Computed values

When tetragonal Ir2Co (101) [I4/mmm, No. 139] (t_film = 10.3 Å) is calculated with SevenNet-l3i5 (machine-learned potential), the E_surf is 3.1 J/m^2.
We ran PET-OMat-S (machine-learned potential) on orthorhombic ordered LaP0.2As0.8 [Immm, No. 71] and found that its average volume per atom is 29 Å³/atom.
When a Fe-for-Ni substitution in monoclinic RhNiCu2Al4 [C2, No. 5] (1 of 4 replaced) is calculated with DFT-r2SCAN, the DOS near EF (about ±0.4 eV) is 0.313 states/eV per atom, the degree of spin polarisation around EF is -1.23 %, the total spin magnetic moment of the cell is 1.394 μB and the largest local spin magnetic moment μ_spin is 1.671 μB.
When a Cu-for-Ge substitution (next to 4 Ge, 1 Nb, 5 Si and 4 Ti) in monoclinic Ti3NbGe5Si3 [P2, No. 3] (1 of 15 replaced) is calculated with optB88-vdW (remark: doubtful: it includes the strain energy of another functional's geometry), the substitution energy E_sub is 0.5 eV.
When a neutral Zn vacancy (site 1 of 3) in monoclinic SrAg6Zn6 [C2/m, No. 12] (26 atoms/cell) is calculated with DFT-HSE06, the DOS near EF (about ±0.4 eV) is 0.297 states/eV per atom.
We ran rMS-RPBEl on rhombohedral V4Mo3 (0001) [R-3m, No. 166] (t_film = 6.2 Å) and found that its DOS near EF (about ±0.2 eV) is 1.490 states/eV per atom.
We ran BEEF-vdW on rhombohedral Sc2PBi (11-20) [R-3m, No. 166] (t_film = 5.7 Å) and found that its DOS near EF (about ±0.2 eV) is 0.719 states/eV per atom.
When monoclinic ordered TlCl0.6Br0.4 [C2/m, No. 12] is calculated with DFT-PBEsol, the harmonic average of the effective mass of holes over crystal directions is 0.451 m_e, the VRH shear modulus G is 6.26 GPa, the Hill-averaged Young's modulus is 16.88 GPa, the Hill-averaged Poisson ratio is 0.349 and the isotropic aggregate VP is 2.042 km/s.
We ran TASK on a (100)-cut slab of ScZrIn (roughly 8 Å in thickness, outermost In sites occupied by Tl) and found that its E_vac − EF is 2.5 eV.
When tetragonal Li2TlAsS4 (100) [I-42m, No. 121] (t_film = 16.5 Å) is calculated with DFT-HSE06, the ionization energy is 6.5 eV.
We ran DFT-PBEsol on a neutral La-on-Ca antisite in monoclinic CaLaN4 [C2, No. 5] (24 atoms/cell) and found that its DOS near EF (about ±0.4 eV) is 0.449 states/eV per atom.
We ran DFT-HSE06 on a (100)-cut slab of Ba2In3Bi2 (around 12 Å in thickness, indices relative to the ordered structure's axes, outermost Bi exchanged for As) and found that its calculated energy band gap is 0.0 eV.